Computed values

We ran r²SCAN+rVV10 on a Re adatom on Au(111) and found that its shortest adatom–Au bond length at the global-minimum site is 2.61 Å, its adatom height at the lowest-energy site, relative to the outermost atom of the clean surface is 1.86 Å, its Bader charge at the preferred adsorption site is 0.53 e, its Hirshfeld spin moment (absolute value) of the adsorbed atom at its global-minimum adsorption site is 4.00 Bohr magnetons and its energy in the hcp hollow less that in the fcc hollow is 0.045 eV.